{"formula": "Ge2Bi2Te5", "sg": "No. 1", "xc": "HSE06", "calculated widest band gap in the vicinity of the Fermi level [eV]": 0.493, "calculated E_LUMO − E_HOMO [eV]": 0.493}